First-principles data

DFT (r2SCAN) run on rutile GeO2 (P42/mnm) with a 2.08% Sb fraction on the Ge sublattice (7.5×10²⁰ cm⁻³), periodic dopants in charge state q = 0, undoped lattice parameters from r2SCAN, w/o SOC (remark: the same calculation in HSE06 missed its lab check) finished: optical effective mass along the c axis (undoped host, rigid bands, same electron concentration) = 0.357 mₑ, m_opt,⊥c (undoped host, RBA, matched electron concentration) = 0.447 mₑ
optB88-vdW//rev-vdW-DF2 run on isomerization of the cyclic adsorbate cyclo[C(O)CCHCHCHCCHCH]* to ring-opened CHCHCCHCHCHCCO* on Rh(100) (remark: the same calculation in rev-vdW-DF2 missed its lab check) finished: barrier height from the adsorbed reactant to the transition state = 0.86 eV